* reaction Ir(C2H4)(Cp)* → Ir(C2H4)* + (Cp)* on Ir(111): harmonic transition-state theory on rev-vdW-DF2 (remark: this method missed its lab check on barriers; an adsorbate's ring lies on the surface, and has nearly left its metal) log10 of the forward rate constant in s⁻¹ at 200 °C 9.5, log10 of the forward rate constant in s⁻¹ at 300 °C 10.2, log10 of the forward rate constant in s⁻¹ at 400 °C 10.6